{"compound": "Au10MoRe", "space_group": "Imm2, No. 44", "method": "r2SCAN meta-GGA", "mass density [g/cm³]": 18.18, "mean nearest-neighbour distance [angstrom]": 2.804, "unit cell dimension a [angstrom]": 8.598, "cell parameter along the b axis [angstrom]": 9.645, "lattice constant c [angstrom]": 4.961, "mean bond length at the Mo site for 12-fold coordination [angstrom]": 2.887}